Ca4InPd (C2/c), (001) facet, t_film = 5.6 Å by rev-vdW-DF2 => electron work function 2.53 eV
WMoSSe3, Nb substituting for W in a sheet, 1 in 6 by PBEsol (remark: doubtful) => electron work function 5.69 eV
LaGa2Ge2 (P-3m1), (11-20) surface, 6.6 Å film by HSE06 => electron work function 3.63 eV
ZrTiPd (P4/mmm), (101) surface, 12.2 Å film by PBEsol => electron work function 3.28 eV
YbPd2Si (Pnma), (010) surface, 6.9 Å film by r2SCAN => electron work function 3.91 eV
AsCaCu (P-6m2), (11-20) facet, t_film = 10.2 Å by LDA (remark: doubtful) => electron work function 3.95 eV
ScZnIn (P63mc), (11-20) surface, 8.9 Å film by PBEsol => electron work function 4.38 eV
Al5Ti2 (C2/m), (100) facet, t_film = 5.7 Å by HSE06 => electron work function 3.43 eV
Pt2Sn5, (10-11) film, about 8 Å thick, with Ga for the outermost Sn by SG4 => electron work function 4.06 eV
CoHfRhSc (F-43m), (110) facet, t_film = 11.2 Å by HSE06 => electron work function 4.06 eV
CoSn4 (P4/nbm), (100) facet, t_film = 9.3 Å by LDA => electron work function 4.43 eV
Co4PdNi (P3m1), (11-20) surface, 6.3 Å film by HSE06 (remark: doubtful: the run may have ended in a false, metastable or unconverged electronic or spin state) => electron work function 4.16 eV
TiW2 (I4/mmm), (110) surface, 11.1 Å film by r2SCAN => electron work function 4.79 eV
AgTa8 (I4/mmm), (110) facet, t_film = 13.6 Å by r2SCAN => electron work function 4.83 eV
MoNbW2 (F-43m), (110) facet, t_film = 6.7 Å by WC => electron work function 4.50 eV
Pd2Y3 (P4/mbm), (100) facet, t_film = 3.8 Å by optB88-vdW => electron work function 3.31 eV